Simulation summary

formula & space group & case & functional & remark & result \\
\hline
MoTaS$_4$ & C2/m & freestanding sheet, 2-layer & r²SCAN+D3(BJ) & - & average nearest-neighbor distance 2.422 Å; thickness t measured between outermost atomic centres 9.218 Å; average spacing between neighboring layers 6.105 Å \\
Sn$_2$ZnNi(11-20) surface & P-3m1 & 6.2 Å slab & DFT (PBEsol) & - & average nearest-neighbor distance 2.532 Å; height difference between the highest and lowest nuclei in the film 4.296 Å; shortest nearest-neighbor distance 2.489 Å \\
KMgBi & P4/nmm & (100) surface, 9.7 Å film & r2SCAN meta-GGA & - & average nearest-neighbor distance 3.114 Å; height difference between the highest and lowest nuclei in the film 7.533 Å; shortest nearest-neighbor distance 2.826 Å \\
AgAu(11-20) surface & P-6m2 & 7.3 Å slab & DFT (PBE) & - & average nearest-neighbor distance 2.812 Å; height difference between the highest and lowest nuclei in the film 5.762 Å; shortest nearest-neighbor distance 2.766 Å \\
SnTi$_2$(11-20) surface & P6$_3$/mmc & 4.7 Å slab & DFT (PBEsol) & - & average nearest-neighbor distance 2.744 Å; height difference between the highest and lowest nuclei in the film 2.876 Å; shortest nearest-neighbor distance 2.708 Å \\
CoAl & R-3m & (11-20) surface, 8.0 Å film & DFT (PBEsol) & - & average nearest-neighbor distance 2.418 Å; height difference between the highest and lowest nuclei in the film 6.903 Å; shortest nearest-neighbor distance 2.324 Å \\
B2 MgSc & Pm-3m & (110) surface, 10.1 Å film & r2SCAN meta-GGA & - & average nearest-neighbor distance 3.099 Å; height difference between the highest and lowest nuclei in the film 8.106 Å; shortest nearest-neighbor distance 3.071 Å \\
titanium(II) oxide & - & thin (11-20)-oriented layer, ≈8 Å thick, Ti → Sn substitution at the outermost Ti sites & DFT (PBEsol) & - & average nearest-neighbor distance 2.097 Å; thickness t measured between outermost atomic centres 10.02 Å; d$_{NN}$ between a substituted site and the rest of the film 2.414 Å \\
CdAu$_3$(1 1 1) surface & Pm-3m & 4.9 Å slab & DFT (PBE) & - & average nearest-neighbor distance 2.949 Å; shortest nearest-neighbor distance 2.941 Å \\
rock-salt ScS & Fm-3m & (110) surface, 3.6 Å film & r2SCAN meta-GGA & - & average nearest-neighbor distance 2.454 Å; height difference between the highest and lowest nuclei in the film 2.217 Å; shortest nearest-neighbor distance 2.454 Å \\
Ta$_2$AsP(11-20) surface & P-6m2 & 6.7 Å slab & DFT (PBE) & - & average nearest-neighbor distance 2.506 Å; height difference between the highest and lowest nuclei in the film 5.736 Å; shortest nearest-neighbor distance 2.455 Å \\
Cr$_2$PAs(1 0 0) surface & Pmn2$_1$ & 6.2 Å slab & DFT (PBEsol) & doubtful & average nearest-neighbor distance 2.267 Å; height difference between the highest and lowest nuclei in the film 4.832 Å; shortest nearest-neighbor distance 2.179 Å \\
tungsten silicide & - & thin (110)-oriented layer, ≈11 Å thick, W → Mo substitution at the outermost W sites & DFT (PBEsol) & - & average nearest-neighbor distance 2.538 Å; thickness t measured between outermost atomic centres 9.072 Å; d$_{NN}$ between a substituted site and the rest of the film 2.496 Å \\
PbSiGe$_2$(11-20) surface & P3m1 & 8.5 Å slab & DFT (PBE) & - & average nearest-neighbor distance 2.521 Å; height difference between the highest and lowest nuclei in the film 7.503 Å; shortest nearest-neighbor distance 2.331 Å \\
germanium carbide & P-6m2 & freestanding sheet, 1L & rev-vdW-DF2 & - & average nearest-neighbor distance 1.865 Å; thickness t measured between outermost atomic centres 0.000 Å; lattice parameter a 3.231 Å \\
GaZnNi$_2$(1 1 0) surface & P4/mmm & 10.1 Å slab & DFT (PBEsol) & - & average nearest-neighbor distance 2.432 Å; height difference between the highest and lowest nuclei in the film 8.508 Å; shortest nearest-neighbor distance 2.363 Å \\